{"formula": "orthorhombic CuTe (001)/cubic AlP (110) interface", "xc": "r²SCAN+rVV10", "minimum interfacial distance [Å]": 3.36, "interfacial dipole [eV]": -0.479}
{"formula": "cubic CsPbF3 (110)/orthorhombic Ag2GeO3 (001) interface", "xc": "r²SCAN+rVV10", "interfacial work of separation [J/m^2]": 0.871, "minimum interfacial distance [Å]": 2.16, "interfacial dipole [eV]": -1.51}
{"formula": "Na in Cu at 850 K", "xc": "DFT-r2SCAN", "grain boundary segregation free energy [eV]": -0.740, "most negative segregation energy [eV]": -0.889, "volume misfit of the solute atom [Å³]": 7.10}
{"formula": "I-42d CuBS2(110) on C2/c Y2SiO5(20-1)", "xc": "r²SCAN+rVV10 with HSE06 band edges", "VBO (CuBS2 relative to Y2SiO5) [eV]": 2.36, "CBO (CuBS2 relative to Y2SiO5) [eV]": -1.47}
{"formula": "Co(0001) on ZrSiO4(101) (zircon structure)", "xc": "r²SCAN+rVV10 with HSE06 band edges", "electron injection barrier [eV]": 3.01}
{"formula": "tetragonal V3B2 (110)/trigonal Nd2O2Se (01-11) interface", "xc": "r²SCAN+rVV10", "remark": "this method failed a lab check: work of separation", "interfacial work of separation [J/m^2]": 1.84}
{"formula": "hexagonal Mg (10-10)/orthorhombic Cu3Ge (001) interface", "xc": "r²SCAN+rVV10", "interfacial work of separation [J/m^2]": 1.88, "minimum interfacial distance [Å]": 2.57, "Φ(Mg) − Φ(Cu3Ge) [eV]": -1.02}
{"formula": "rhombohedral InSe (0001)/orthorhombic Cs2P3 (111) interface", "xc": "r²SCAN+rVV10", "interfacial work of separation [J/m^2]": 0.269, "minimum interfacial distance [Å]": 3.61, "interfacial dipole [eV]": 1.75}
{"formula": "tetragonal Ga2AsP (100) [zincblende (110)] grown on tetragonal BaTiO3 (100), coincidence cell 4", "xc": "r²SCAN+rVV10 with HSE06 band edges", "VBO (Ga2AsP relative to BaTiO3) [eV]": 3.07, "CBO (Ga2AsP relative to BaTiO3) [eV]": 1.54}
{"formula": "rhombohedral HgIn (01-12)/orthorhombic Pt3Ge2 (101) interface", "xc": "r²SCAN+rVV10", "interfacial work of separation [J/m^2]": 1.72, "minimum interfacial distance [Å]": 2.65, "Φ(HgIn) − Φ(Pt3Ge2) [eV]": -1.16}
{"formula": "I-42d MgSiAs2(001) on Pm-3m BaSnO3(110), fit 4", "xc": "r²SCAN+rVV10", "interfacial work of separation [J/m^2]": 1.67, "minimum interfacial distance [Å]": 1.63, "interfacial dipole [eV]": 0.457}
{"formula": "P-6m2 TaN(10-10) on P21/c Bi2O3(010)", "xc": "r²SCAN+rVV10", "remark": "this method failed a lab check: work of separation", "interfacial work of separation [J/m^2]": 0.791}
{"formula": "ZrS2/MoTeS bilayer", "xc": "r²SCAN+rVV10", "E_b [meV/Å^2]": 15.5, "interfacial distance [Å]": 3.30, "interfacial dipole [eV]": 0.0202}
{"formula": "P63/mmc Nb4AlC3(0001) on P4/nmm Bi2OS2(001)", "xc": "r²SCAN+rVV10", "remark": "this method failed a lab check: work of separation", "interfacial work of separation [J/m^2]": 3.08}
{"formula": "tetragonal SnO2 (100) grown on orthorhombic Ag2SO4 (111), coincidence cell 2", "xc": "r²SCAN+rVV10 with HSE06 band edges", "VBO (SnO2 relative to Ag2SO4) [eV]": -1.32, "CBO (SnO2 relative to Ag2SO4) [eV]": -1.63}
{"formula": "CaCu5-type ThIr5 (10-10)/cubic HfN (100) interface", "xc": "r²SCAN+rVV10", "interfacial work of separation [J/m^2]": 3.60, "minimum interfacial distance [Å]": 2.12, "Φ(ThIr5) − Φ(HfN) [eV]": 3.46}